Computed values

At the r²SCAN level, Ti solute at the (101̄2)[12̄10] STGB in hcp Ru (sitting substitutionally on Ru positions, solute excess counted as 2.92 solute atoms per nm²) shows a shortest Ti-Ru distance of 2.57 Å, a Bader charge of the Ti solute of 1.47 e and an expansion normal to the boundary, relative to the clean one of 0.04 Å.
According to ωB97M-V//r2SCAN+rVV10, the reaction [C2H3O2]* + Hf(NEtMe)4 → NEtMe* + [C2H3O2]Hf(NEtMe)3* (Hf(NEtMe)4 = tetrakis(ethylmethylamido)hafnium) at a full inhibitor layer of acetic acid (bound by AcOH + OH* → C2H3O2* + H2O; 6.7 per nm²), less one molecule per cell, on amorphous HfO₂ surface with an OH density of 6.7 nm⁻² (1.19 nm² of surface per supercell) (remark: not checked against measurements; an unconfirmed saddle; crowded by its periodic images; one patch of a glass that a learned potential made) has an activation barrier (from the adsorbed state) of 1.83 eV.
According to scalar-relativistic r2SCAN, the P + Re system (two neutral atoms in free space) (lowest-lying state found, classical elastic scattering, repulsive part of the interaction, P initially at rest, vs. Re lab kinetic energy) (remark: not checked against measurements) has a nuclear stopping cross section (at 701 eV) of 680 eV Å², a nuclear stopping cross section (at 2104 eV) of 1270 eV Å², a nuclear stopping cross section (at 7012 eV) of 2240 eV Å² and a nuclear stopping cross section (at 21035 eV) of 3430 eV Å².
According to PBEsol (partly with r2SCAN force constants) + T-matrix and Boltzmann transport, the Cuᵢ defect in zinc-blende BP (1×10²⁰ cm⁻³ of defects in the +1 charge state, neglecting phonon-carrier scattering) (remark: the same calculation in r2SCAN missed its lab check on dopants that give free carriers) has a lattice thermal conductivity at 300 K (free paths limited by boundaries to 20 nm) of 28.3 W/(m K), a lattice thermal conductivity at 300 K (free paths limited by boundaries to 100 nm) of 67.0 W/(m K) and a lattice thermal conductivity at 300 K (free paths limited by boundaries to 1000 nm) of 113 W/(m K).